crystal, space group, system, method, remark, formation energy relative to that of Cl on Al's site [eV]
Nb3Al, Pm-3n, Cl at a vacancy of Nb near Nb on Al's site, r²SCAN, not checked against measurements; the lattice has imaginary phonons in one or more functionals; may not be converged with the cell's size; may depend on the cell's size, -0.68